First-principles data

According to MS-PBEl, Mg3NbAu4 (space group P4/mmm) (-1% biaxial strain in the (001) plane) has an energy relative to the unstrained cell of 1.186 meV/atom and a mean in-plane stress, positive in tension of -1.029 GPa.